According to MACE-MPA-0 (machine-learned potential), A15 V3Pt [Pm-3n] has a lowest Γ-point phonon frequency excluding acoustic modes (imaginary reported as negative) of 75.80 cm^-1.